compound & space group & functional & density of states within about 0.2 eV of the Fermi energy [states/eV per atom] & max. atomic spin moment m$_{s}$ [Bohr magnetons] & largest single-atom μ$_{orb}$ (magnitude) [Bohr magnetons] \\
\hline
Heusler Co2FeIn & Fm-3m & PBEsol+SOC & 0.404 & 2.814 & 0.062 \\